Computed values

[DD-PBE0] Cl_O in low-density a-InGaZnO4 (5.24 g/cm³), in place of an O atom that was bonded to two Ga (1.86, 1.90 Å) and two Zn (2.03, 2.27 Å) (remark: a learned potential made the glass; not checked against measurements; one site in one model; it settled at another place or with other bonds; includes a lasting rearrangement of the glass): Fermi level, counted upwards from the conduction band minimum, at which the ion takes two electrons and parts into a neutral O vacancy and a distant ion (charge +1) = 0.05 eV